DD-PBE0 on HSE06 geometries gives a zinc-on-aluminum substitution adjacent to a calcium-on-aluminum substitution in corundum (Al<sub>2</sub>O<sub>3</sub>) (charge -1, spin 1/2, about C1 symmetry, nucleus: Al with 6 O at 1.85 to 1.98 Å, 1.85 Å from the atom with the most spin) an aluminum-27 nuclear quadrupole coupling eQV_zz/h of -2.16 MHz and a N↑ − N↓ in the atom's Voronoi cell of -0.005 electrons.
HISS predicts that a Ga vacancy near the SiO<sub>2</sub> interface on both polar faces of GaN (3.9 Å into the GaN from interface 2, the N face, (000-1), of GaN against SiO2, at a site bonded to 4 N) (remark: one site in one model; the defect moves or rebonds away from this site; not converged with the cell's size; an unsure charge correction; the same calculation in HSE06 missed its lab check) has a thermodynamic charge transition level ε(+4/+3) referenced to the GaN valence band maximum of 0.52 eV and a thermodynamic charge transition level ε(+3/0) referenced to the GaN valence band maximum of 1.34 eV.
r2SCAN + transition-state theory gives interstitial H in amorphous In-Ga-Zn oxide (In:Ga:Zn = 1:2:1) (mean over samples) (remark: a learned potential made the glass; the activation energy is too high, to judge by measurements) a log₁₀(D / cm² s⁻¹) in charge state +1 at 100 °C of -18.0, a log₁₀(D / cm² s⁻¹) in charge state +1 at 200 °C of -14.5, a log₁₀(D / cm² s⁻¹) in charge state +1 at 300 °C of -12.2 and a log₁₀(D / cm² s⁻¹) in charge state +1 at 400 °C of -10.7.
HSE06 ΔSCF on r2SCAN+rVV10 geometries predicts that an N atom (in C6H18HfN3; bonded to 2 C and Hf; one of 3 alike) of the adsorbed product of the step N-H* + Hf(NMe2)4 → N-Hf(NMe2)3* + HNMe2 on GaN(10-10) with one NH<sub>2</sub> on each surface Ga atom and one H on each surface N atom (coverage 1.01 per nm²) (remark: not checked against measurements; the product may have lower forms) has a shift of the nitrogen 1s binding energy from that of nitrogen bonded to 2 C and one Hf in tetrakis(dimethylamino)hafnium vapour of -1.51 eV.
HSE gives a substitutional beryllium dopant adjacent to a substitutional beryllium dopant in cubic diamond (C) (in its lowest form at each charge) a min eig(P<sub>ij</sub>), elastic dipole tensor, q = -2, E<sub>F</sub> − E<sub>VBM</sub> = 0 (positive for expansion) of 5.4 eV, an intermediate principal component of the defect elastic dipole in charge state -2, Fermi energy at the valence-band maximum, positive for a defect that expands the host of 30.6 eV and a maximum eigenvalue of the elastic dipole tensor P<sub>ij</sub> for q = -2 and E<sub>F</sub> = E<sub>VBM</sub> (positive = expansive) of 30.6 eV.
LAK on r2SCAN geometries gives a Zn atom (bonded to 4 O; 2.97 Å from the defect) at interstitial H (charge -1; as a hydroxyl; nearest metals Ga at 2.3 Å, Ga at 2.5 Å, Ga at 2.5 Å, Zn at 3.0 Å and Zn at 3.5 Å) in amorphous oxide of Ga and Zn in the atomic ratio 1:2 (remark: such values missed their lab check; a learned potential made the glass; metals trap two of the electrons, and in HSE06 such forms are almost never as stable as charge +1) a ⁶⁷Zn quadrupole coupling C_Q (eQV_zz/h) of -14.0 MHz.
PW6B95-D3(BJ)//ωB97X-D3(BJ) gives the gas-phase ligand exchange Ru(acac)2(CO)2 + SiH(CH3)3 → RuH(acac)(CO)2 + Si(CH3)3(OC(CH3)(CHC(CH3)(O))) (acac: acetylacetonate) (remark: not checked against measurements; part of the path wasn't followed, so the barrier may be higher) a ΔH‡(298 K) relative to separated reactants on the singlet surface of 69.2 kJ/mol.
one-shot HSE06 on r2SCAN+rVV10 orbitals and geometries predicts that a free-standing (111) film of 6 cation layers cut from polar orthorhombic (Pca21) ZrO2 (polar axis c, with 1 × (OH⁻ added on the positive face and H⁺ added on the negative face), doped with 2 La for Zr and 1 O vacancy per 46 Å² cell, dopants in the middle layers) (remark: not checked against measurements; the doped film is only metastable) has a La doping energy ΔE with uptake of La<sub>2</sub>O<sub>3</sub> (hexagonal) and release of ZrO<sub>2</sub> (monoclinic) of 0.284 eV per La.
rev-vdW-DF2 gives the band of the antisymmetric Ge-H stretch of GeH3 bonded to Si (mixed with the antisymmetric Ge-H stretch of GeH3 bonded to Ge; 2 modes per cell) at the reacting site after the step Ge2H6(g) → GeH3* + GeH3* (at the two atoms of one dimer (bare Si and bare Ge)) on Si(001)-(2×1) slab with the remaining surface sites passivated by hydrogen (2.4 nm² cell) (remark: not checked against measurements; the product may have lower forms) a surface-normal component of the infrared intensity per cell of 0.8 km/mol.
r2SCAN on HSE06 geometries predicts that Hf on Si's site next to a vacancy of N in beta-Si3N4 (P63/m) (charge -2, spin 1/2, on the N site with 3 Si at a mean 1.74 Å, about Cs symmetry, nucleus: Si with 4 N at 1.68 to 1.75 Å, 3.03 Å from the atom with the most spin, mean of 2 alike) (remark: the isotropic part lacks core polarization) has an isotropic ²⁹Si hyperfine parameter A<sub>iso</sub> of -9.63 MHz and a ²⁹Si dipolar hyperfine coupling T (A∥ = a<sub>iso</sub> + 2T) of -0.58 MHz.
r2SCAN+rVV10 gives the ligand transfer F* + Al(NMe2)3 → NMe2* + AlF(NMe2)2, which hands NMe2 to the added Al atom (originally bonded to 5 F) on α-AlF3(01-12) with one added AlF3 unit (1.92 nm² cell) a zero-point vibrational energy correction to the adsorption energy before reaction of 0 eV.
r²SCAN gives a Ga atom (neighbours O at 1.81, 1.86 and 1.86 Å; H at 1.69 Å; nearest metal Ga at 3.01 Å; 1.69 Å from the defect) at an O vacancy holding one H (charge +1; as H on metal; the missing O was bonded to 3 Ga; nearest metals Ga at 1.8 Å, Ga at 1.9 Å, Ga at 2.8 Å, Ga at 3.5 Å and Ga at 3.7 Å) in amorphous Ga-Zn oxide (Ga:Zn = 2:1) (remark: such values missed their lab check; a learned potential made the glass; includes a lasting rearrangement of the glass) a ⁷¹Ga C_Q of -13.3 MHz and an electric field gradient asymmetry parameter of 0.23.
rev-vdW-DF2//r2SCAN+rVV10 gives the removal of one surface atom as H2O(g) on HCl-adsorbed a-HfO<sub>2</sub> (15.1 HCl/nm², initially bare surface) (1.20 nm² cell) (remark: not checked against measurements; a rebuilt layer, which a real surface needn't reach; an upper bound; one patch of a glass that a learned potential made) a lowest-energy removal cost among the sites examined, any ligands taken off the surface of 1.34 eV.
r²SCAN predicts that an O atom (bonded to 1 In and 3 Zn; to 2 In and 3 Zn without the defect; 3.33 Å from the defect) at an O vacancy holding two H (charge 0; as two H on metals; the missing O was bonded to 2 In and 2 Zn; nearest metals Zn at 2.1 Å, In at 2.3 Å, In at 2.5 Å, In at 3.0 Å and Zn at 3.3 Å) in amorphous In-Zn oxide (In:Zn = 2:1) (remark: not checked against measurements; a learned potential made the glass; includes a lasting rearrangement of the glass; with the core hole its sign may differ) has a ΔE<sub>B</sub>(O 1s, initial state) with respect to the pristine-film O average of -0.10 eV and a change in the atom's initial-state O 1s binding energy on introducing the defect of 0.01 eV.
B3LYP-D4/C-PCM gives F⁻-induced Si–O bond scission in the SiO<sub>2</sub> model cluster SiF<sub>3</sub>-OSiH<sub>3</sub> in water (6 further explicit waters, etchant at 1 mol/L, associative path) (remark: this method missed its lab check) a Gibbs free energy increase at 25 °C between the two points that define the ωB97M-V barrier of 34.4 kJ/mol.
r2SCAN+rVV10 gives aniline adsorbed on α-cristobalite SiO2(101) with 4.9 OCH3 per nm² (coverage 0.61 per nm², intact) (remark: at best metastable, as a reacted form is lower in r2SCAN+rVV10) a shortest hydrogen bond donated by the adsorbate's N-H group, H···O distance of 1.99 angstrom and a largest-magnitude change in C-N bond length on adsorption (signed) of -0.017 angstrom.
a collision-limit estimate on r2SCAN-D4//PBE0-D3(BJ) gives the gas-phase reaction InMe2(SiH3) → InMe(SiH3) + Me (remark: not checked against measurements) a log10 of an upper bound on the high-pressure rate constant in s⁻¹ at 200 °C of -8.0, a log10 of an upper bound on the high-pressure rate constant in s⁻¹ at 300 °C of -3.5 and a log10 of an upper bound on the high-pressure rate constant in s⁻¹ at 400 °C of -0.3.
ωB97M-V//ωB97X-D3(BJ) gives gaseous NbF5(NCMe) (name: (acetonitrile)pentafluoroniobium) a change in cation energy upon geometry optimization from the neutral structure (cation rearranges) of -1.81 eV and an adiabatic minus vertical energy of the anion (relaxed anion is a loose complex of fragments) of -1.12 eV.
RPBE//rev-vdW-DF2 gives surface-bound CN on the mixed Al/Ru-terminated (110) plane of RuAl (1.01 nm² cell) (remark: not checked against measurements) a ΔE<sub>f</sub> per adsorbate at θ = 1.0 nm⁻² (ref. CH<sub>4</sub>(g), NH<sub>3</sub>(g), H<sub>2</sub>(g)) of 2.37 eV, a ΔE<sub>f</sub> per adsorbate at θ = 3.0 nm⁻² (ref. CH<sub>4</sub>(g), NH<sub>3</sub>(g), H<sub>2</sub>(g)) of 2.38 eV, a ΔE<sub>f</sub> per adsorbate at θ = 3.9 nm⁻² (ref. CH<sub>4</sub>(g), NH<sub>3</sub>(g), H<sub>2</sub>(g)) of 2.37 eV, a ΔE<sub>f</sub> per adsorbate at θ = 5.9 nm⁻² (ref. CH<sub>4</sub>(g), NH<sub>3</sub>(g), H<sub>2</sub>(g)) of 2.46 eV, a ΔE<sub>f</sub> per adsorbate at θ = 7.9 nm⁻² (ref. CH<sub>4</sub>(g), NH<sub>3</sub>(g), H<sub>2</sub>(g)) of 2.61 eV and a ΔE<sub>f</sub> per adsorbate at θ = 9.9 nm⁻² (ref. CH<sub>4</sub>(g), NH<sub>3</sub>(g), H<sub>2</sub>(g)) of 2.99 eV.
GGA-PBEsol gives the band of the antisymmetric deformation of CH3 bonded to N (the lower in wavenumber of 2 such; 2 modes per cell) at the reacting site before the step NMe2* + H* → HNMe2 (earlier: HNMe2 dissociates at a bond to H) on clean (110) surface of molybdenum (1.1 nm² cell) (remark: not checked against measurements) a surface-normal component of the infrared intensity per cell of 0.0 km/mol.
r2SCAN+rVV10 gives the reaction Si2H6(g) → SiH3* + SiH3* (dissociative adsorption; SiH3 goes to the Al adatom and SiH3 to the Al rest atom) at an adatom and the nearest rest atom (bare Al and bare Al) on otherwise bare AlN(0001) with a 2x2 array of Al adatoms (1.00 nm² cell) (remark: its k-points omit Γ, so the gap may be too wide) a top of the slab's occupied states referenced to vacuum before the step of -4.51 eV and a lowest unoccupied orbital energy of the unreacted slab on the vacuum scale of -3.00 eV.
r2SCAN with semicore states gives a Zn atom (bonded to 4 O at 1.96 to 2.10 Å) in amorphous oxide with a metal composition of In:Ga:Zn = 1:1:4 (defect-free, quenched sample 6) (remark: such values missed their lab check; a learned potential made the glass) a ⁶⁷Zn quadrupole coupling C_Q (eQV_zz/h) of 18.1 MHz.
TASK predicts that H_i near the a-Y<sub>2</sub>O<sub>3</sub>/a-SiO<sub>2</sub> interface (3.7 Å into the amorphous Y2O3 from interface 1, bonded to 1 O at charge +1, bonded to 3 Y at charge -1) (remark: one site in one model; shallow levels aren't counted; includes a wider rearrangement of the stack; its depth differs with its charge) has an energetically favored charge state with the Fermi level at the top of the valence band of amorphous Y<sub>2</sub>O<sub>3</sub> of 1 e and an equilibrium defect charge in the n-type limit, E<sub>F</sub> = E<sub>C</sub> of amorphous Y<sub>2</sub>O<sub>3</sub> of -1 e.
RPBE on rescaled r2SCAN geometries predicts that a freestanding 0.71 nm (0001) film of WC (P-6m2, #187) (5 atomic layers, both faces W-terminated, with 6.8 H atoms/nm² adsorbed in an ordered layer on the top face, 300 K, current along [1-100]) (remark: not checked against measurements) has a ballistic conductance normalised to width of 6.18 G₀/nm, a G<sub>ballistic</sub>/A of 0.670 ×10¹⁵ S/m², an area-normalized ballistic conductance relative to bulk of 2.44, a conductivity ratio σ/σ<sub>bulk</sub> assuming equal, constant relaxation times of 1.90 and a fraction of the adsorbate-free film's ballistic conductance along the same lattice direction of 1.20.